the 180° domain wall on (010) in polar orthorhombic (Pca21) ZrO2 (with the tetragonal pattern reversed and the polar layers in register, which is locally Pbca, at -1% biaxial strain across the polar axis) was studied in r2SCAN+rVV10, where its mean bond distance around Zr atoms in the domain interior equals 2.151 angstrom, its ⟨d(Zr)⟩ at the DW equals 2.149 angstrom and its ⟨d(Zr)⟩, saddle point of wall motion equals 2.187 angstrom.
Within DD-RSH-CAM, Ti substituting for Mo in 2H-MoS2 (remark: less sure for a partly filled d or f shell; this method missed its lab check) is found to have a double acceptor level (-/2-) above E_v of 0.84 eV and a double acceptor level (-/2-) below E_c of 0.63 eV.
Within ωB97M-V/SMD//B3LYP-D4, aqueous acid attack by H3O⁺ on cluster-modeled low-k organosilicate (Si(OSiH3)3-CH3) with hydrolytic Si-C bond rupture (direct mechanism with no adduct intermediate, 3 additional explicit waters, etchant concentration 1 mol/L) (remark: this method missed its lab check; the change with temperature is unreliable; probably too high, as the hydronium must stay beside the bond) is found to have a ΔG‡(80 °C, largest rise from reactants or any earlier minimum) of 211.2 kJ/mol, a log10 of the per-bond transition state theory rate in s⁻¹ at 80 °C in 1 M etchant of -18.4, a ΔG‡(160 °C, largest rise from reactants or any earlier minimum) of 226.3 kJ/mol and a log10 of the per-bond transition state theory rate in s⁻¹ at 160 °C in 1 M etchant of -14.3.
the process e⁻ + In(OH)2 → In(OH)⁻ + OH (DEA, gas phase) was studied in ωB97M-V//ωB97X-D3(BJ) (remark: not checked against measurements), where its reaction threshold energy from thermochemistry at 0 K equals 1.68 eV.
The reaction O-H* + HfCp(NMe2)3 → O-Hf(C5H5)(NMe2)2* + HNMe2 (HfCp(NMe2)3 = (cyclopentadienyl)tris(dimethylamido)hafnium) at a full inhibitor layer of methanesulfonic acid (bound by MeSO3H + OH* → CH3SO3* + H2O; 4.2 per nm²) on a-HfO2 (6.7 OH/nm²) (1.19 nm² surface unit cell) was studied in r2SCAN+rVV10 (remark: not checked against measurements; a higher saddle may lie on the way; an unconfirmed saddle; one patch of a glass that a learned potential made), where its transition-state energy relative to the separated reactants equals 1.85 eV, its activation barrier from the adsorbed state equals 2.62 eV and its change in transition-state energy due to the inhibitor (inhibited − uninhibited, most favorable site on each) equals 3.58 eV.
The reaction O-H* + AlMe2(OiPr) → O-AlMe2* + iPrOH (AlMe2(OiPr) = isopropoxodimethylaluminium) at a full inhibitor layer of acetylacetone (enol) (bound by Hacac + OH* → C5H7O2* + H2O; 3.6 per nm²) on a-Al2O3 (7.2 OH/nm²) (1.11 nm² surface unit cell) was studied in r2SCAN+rVV10 (remark: one patch of a glass that a learned potential made; the slab has a lower form), where its Bader partial charge on the reacting H atom in the transition-state structure equals 0.62 e and its Bader partial charge on the reacting Al atom in the transition-state structure equals 2.46 e.
A top Hf atom (originally bonded to 6 O) carrying 2 HCOO (the surface has 2 H on its O atoms) on bare monoclinic HfO2(-111) (1.31 nm² cell) was studied in r2SCAN+rVV10 (remark: a state may be metastable), where its atomic charge of Hf from Bader analysis equals 2.75 e, its total Bader charge on the ligands equals -1.52 e, its outward displacement of the Hf atom equals 0.00 angstrom, its shortest surface bond of the Hf atom equals 2.07 angstrom and its number of surface bonds retained by the Hf atom equals 5.
Within transition-state theory on optB88-vdW//r2SCAN+rVV10, the reaction RuCp2 → C10H9Ru* + H* (by C-H scission, with the H going to the surface's N; RuCp2 = bis(cyclopentadienyl)ruthenium) at a full inhibitor layer of pyridine (bound by pyridine → C5H4N* + ½ H2; 4.5 per nm²) on TiN(100) (clean surface) (1.78 nm² supercell, gas pressure 10 Pa) (remark: not checked against measurements; from a constrained structure, not a true saddle; with estimated vibrations) is found to have an E_a(from adsorbed state, 250 °C) in the Arrhenius rate law of 4.04 eV, a log10 of the rate constant from the adsorbed state in s⁻¹ at 250 °C of -26.2 and a log10 of the reactive sticking probability at 250 °C of -36.4.
Mo_4 on H-terminated α-cristobalite SiO2(101) (Si-H density 4.9 nm⁻²) (not reacted with the substrate) was studied in rev-vdW-DF2 (remark: the same calculation in r2SCAN+rVV10 missed its lab check; rests on an intact structure that is metastable against reacting with the surface; the flat form may be barely stable, or a saddle; the heaped form may be barely stable, or a saddle; the flat form isn't level), where its energy of the heaped or upright form less the flat-lying form equals -1.31 eV.
Within r2SCAN meta-GGA, Al (Fm-3m, #225) (under uniaxial strain perpendicular to (111), in-plane lattice parameters fixed) (remark: not checked against measurements; in r2SCAN an instability sets in before the peak) is found to have a uniaxial-strain ideal strength σ_ideal at the first Cauchy stress maximum of 12.7 GPa, an engineering strain corresponding to the ideal tensile strength of 21 % and a theoretical strength as a fraction of the constrained modulus of 0.081.
A C atom (in C6H18HfN3; bonded to 3 H and N; C-N 1.45 Å) of the adsorbed product of the step Hf(NMe2)4 → Hf(NMe2)3* + NMe2* on uncovered (110) face of molybdenum (coverage 0.89 × 10¹⁴ cm⁻²) was studied in r2SCAN ΔSCF on r2SCAN+rVV10 geometries (remark: not checked against measurements; the product may have lower forms), where its initial-state C 1s CLS (ref.: C bonded to 3 H and N in gas-phase TDMAHf, work function Φ of the adsorbate-free surface added) equals 1.25 eV.
The etch step (*C)3Si(OH) + HCl(g) → (*C)3SiCl + H2O(g) (HCl replacing OH) on OH-terminated 4H-SiC(0001) (one OH per surface Si atom) (0.98 nm² supercell) was studied in HSE06-D3(BJ)//r2SCAN+rVV10 (remark: r2SCAN+rVV10 missed its lab check on barriers; on the hexagonally stacked one of this polytype's two terraces; the saddle may be that of another motion), where its activation energy from the adsorbed state equals 2.67 eV, its transition-state energy relative to the separated reactants equals 2.34 eV and its backward barrier from the surface-bound products equals 2.49 eV.
Within r2SCAN+rVV10//rev-vdW-DF2, the reaction Rh(CH2CHCHCH2)* + O* → Rh(CH2CHCHCH)* + OH* on Rh(111) (remark: this method puts whole depositions too far uphill; the slab's lower magnetic state isn't used) is found to have a reaction energy with each species adsorbed separately of -0.01 eV.
Within DFT (PBEsol), Sb_4 on clean tetragonal W2N(001) (β-Mo2N structure) (most stable isomer not lying flat on the surface) (remark: the surface is metastable, as it has a lower form) is found to have a minimum Sb-Sb interatomic distance in the cluster of 2.62 angstrom, a d_min(W_surf) of 2.82 angstrom, a Bader charge transfer from the cluster to the support (positive when the cluster loses electrons) of -0.62 e, a net spin magnetization of the cluster by Hirshfeld partitioning of 0.0 μB and a binding energy of the cluster to the surface, relative to the free cluster in the same frozen geometry (positive if bound) of 8.39 eV.
the gas-phase ion-pair formation e⁻ + GaF2Cl → GaF2⁺ + Cl⁻ + e⁻ was studied in PBE0-D3(BJ)//ωB97X-D3(BJ) (remark: not checked against measurements), where its reaction threshold energy from thermochemistry at 0 K equals 9.83 eV.
the aqueous [Ni(CH2N5)(H2O)5]⁺ ion (octahedral, triplet, ligand bound by 1 ring N; ligand, in any protonation state: 5-aminotetrazolate) was studied in ωB97M-V/SMD//B3LYP-D4 with no outer waters, where its HOMO energy equals -9.476 eV, its energy of the lowest unoccupied molecular orbital (which may be diffuse) equals 0.516 eV, its implicit solvation energy equals -382.2 kJ/mol and its μ (center-of-mass origin) equals 14.24 D.